Simulation summary

Q³ α-cristobalite SiO₂(101) surface (4.9 SiOH nm⁻²), gain peak (mostly the O-H stretch of weakly hydrogen-bonded OH bonded to Si) in the infrared difference spectrum (after less before, reacting groups only, field normal to the surface, 20 cm-1 line width) of the step O-HfBr3* + H2O → O-HfBr2(OH)* + HBr (earlier: HfBr4 binds at O-H and loses Br as HBr), simulation cell of 1.6 nm² by r2SCAN+rVV10 (remark: not checked against measurements; the product may have lower forms) → gain in integrated IR intensity per cell, taken as that of one line of matching height 81 km/mol
bare α-Al₂O₃ (0001) substrate, surface Al atom (bonded to 3 O, and to N of the adsorbate; 0.4 Å above the adsorbate-free surface's top heavy atom; one of 3 alike) beside intact adsorbed Al(NMe2)3, adsorption density 0.73 nm⁻² by PBEsol ΔSCF on r2SCAN+rVV10 geometries (remark: its lab check passed, but had no case like this; partly dissociated, with a bond stretched by over 18%; its calibration, in a metal, may not carry over) → Al 2p3/2 core ionization energy (relative to the vacuum level of the surface with no adsorbate, calibrated using one experimental peak) 78.24 eV
wurtzite GaN, Be at an interstitial site complexed with Ga-site In, charge +2, Cs symmetry, local vibrational mode: the 2nd highest of 5 by r²SCAN → mode frequency (harmonic) 828 1/cm
diamond cubic Si in Fd-3m, Sn on Si's site, neutral by r2SCAN + T-matrix (remark: not checked against measurements) → ν_res, lowest resonant scattering frequency of phonons, sharp or broad, from phase shifts 2.7 THz
bare m-ZrO₂(1̄11) surface, surface Zr atom (bonded to 6 O, and to P of the adsorbate; 1.1 Å below the adsorbate-free surface's top heavy atom) beside intact adsorbed PH3, adsorption density 0.75 nm⁻² by r2SCAN on r2SCAN+rVV10 geometries → Zr Bader charge (ground state) 2.61 e, Bader charge of Zr with the core hole (hole charge included) 2.63 e
m-HfO₂, Hf-site Sn complexed with Hf-site Sn, charge -2, atom: Sn with 6 O at 1.98 to 2.14 Å, part of the defect by PBEsol ΔSCF on r2SCAN geometries (remark: such values missed their lab check, which had only other elements) → Sn 3d BE shift referenced to the tin-on-hafnium defect with charge 0 -0.65 eV
unsupported (101̄1)-oriented slab of 6 cation layers from the P-3m1 hexagonal polymorph of La₂O₃, orientation referred to a 3.9 Å × 3.9 Å × 6.1 Å cell, 2×1 periodic cell, after adsorption of 5 H₂O per 55 Å² on each face by one-shot HSE06 on r2SCAN+rVV10 orbitals and geometries (remark: not checked against measurements; sensitive to the arrangement of H; the k-mesh can miss a band edge) → mean IE of the two faces 6.45 eV, depth of the conduction band minimum below the vacuum level, averaged over both faces 0.93 eV, calculated bandgap (counting any surface states) 5.52 eV
gaseous PtF(acac)⁻, anion of: (acetylacetonato)fluoroplatinum by ωB97M-V//ωB97X-D3(BJ) → 2S+1 (ground state) 2
Be-doped layered hexagonal ZnO (8.33% of cation sites, layers held flat), film constrained in plane to the (0001) net of the wurtzite phase, equibiaxial strain -1%, alloy modeled by one Zn₄₄Be₄O₄₈ SQS by PBEsol (remark: not checked against measurements) → unit-cell dimension a 3.150 Å, c lattice parameter 5.186 Å
O-covered Ir(111) (0.25 ML, fcc sites, 2×2), surface Ir atom (bonded to 9 Ir, and to 2 C of the adsorbate; 1.0 Å below the adsorbate-free surface's top heavy atom) beside intact adsorbed CpH, adsorption density 0.98 nm⁻² by PBEsol ΔSCF on r2SCAN+rVV10 geometries (remark: its lab check passed, but had no case like this; a bond of the surface opens) → binding energy of the Ir 4f7/2 photoemission line (zero at the Fermi level, calibrated using one measured line) 60.49 eV, ΔBE(Ir 4f7/2) vs. the substrate peak -0.32 eV
clean W(110), band of the umbrella of CH3 bonded to Si and W (mixed with the antisymmetric deformation of CH3 bonded to Si and W; 2 modes per cell) at the reacting site after the step SiMe3(NMe2) → SiMe3* + NMe2*, simulation cell of 1.1 nm² by r2SCAN+rVV10 (remark: not checked against measurements; the product may have lower forms) → infrared band strength per cell for out-of-plane polarisation 2.1 km/mol
Pca2₁ HfO₂ with 6.25% Ba on cation sites, compensated by vacancies on 3.12% of O sites, (111)-oriented film, ε = +2% (biaxial), one Hf₃₀Ba₂O₆₂ special quasirandom structure, monodomain, x1 along the long cell axis, x3 along P referenced to fluorite by r²SCAN (remark: not checked against measurements; the polar phase is strongly distorted; functionals disagree widely) → effective piezoelectric coefficient d33,f of a clamped film along the film normal 5.20 pm/V